Simulation summary

r²SCAN+rVV10 gives the reaction Al-O + H2 → Al-H + H-O of one molecule with one Al-O bond in Zr2Al2O7 in non-crystalline form (at one 1.81 Å bond picked for a low transition state, with the attacked Al bonded to 5 O, and the leaving O to 1 Al and 2 Zr at angles of 101° and 125° to the bond) (remark: a learned potential made the glass; other bonds change too; the attacked bond doesn't fully break) a ZPE of the transition state minus that of the free gas and the empty glass of 0.11 eV and a zero-point contribution to the energy of reaction (referenced to the isolated molecule and pristine glass) of 0.26 eV.
r²SCAN+rVV10 predicts that the reaction SiH3(g) + H* → SiH4(g) (abstraction by a radical) at a surface Si atom that is rebonded to a step on H-covered Si(001)-2×1 with rebonded SB steps (4.73 nm² cell) has a difference in zero-point energy between the transition state and the separated reactants of -0.03 eV and a ΔE_ZPE of the overall reaction, from separated reactants to separated products of 0.06 eV.
r²SCAN+rVV10 gives the reaction Zn-O + H2 → Zn-H + H-O of one molecule with one Zn-O bond in InGaZnO4 in non-crystalline form (at one 2.05 Å bond picked as typical, with the attacked Zn bonded to 5 O, and the leaving O to 2 In and 2 Zn at angles of 94°, 101° and 118° to the bond) (remark: a learned potential made the glass; reducing the cations instead may be far more favourable; rough, as the saddle's unstable mode wasn't resolved) a ZPE of the transition state minus that of the free gas and the empty glass of 0.18 eV.